First-principles data

AtCaF (space group P4/nmm, no. 129), nanosheet, 1L nanosheet by vdW-DF2 (remark: doubtful: it includes the strain energy of another functional's geometry) -> energy of formation -2.9 eV per atom
AuTlSb (space group Pna21), neutral Tl vacancy (site 2 of 2), 24-atom cell, from the pure elements by r2SCAN+SOC (remark: doubtful: it includes the strain energy of another functional's geometry) -> defect formation energy 0.7 eV
Ti3Pd5 (space group P4/mmm), Ta substituting for Ti (next to 9 Pd and 5 Ti), 1 in 12 by r2SCAN -> substitution energy 0.9 eV
Np (space group Pnma), (001) surface, 5.9 Å film by LDA+SOC -> density of states within about 0.2 eV of the Fermi level 3.489 states/eV per atom